{"formula": "PH₃ on amorphous SiO₂ with 4.1 OH/nm²", "case": "not dissociated, surface concentration 0.69E14 cm-2", "xc": "CCSD(T)-corrected RPA+rSE//r²SCAN+rVV10", "remark": "not checked against measurements; one small patch, and a learned potential made the glass; the surface is metastable, as it has a lower form", "adsorbate binding energy Eb (more negative = stronger binding) [eV]": -0.43}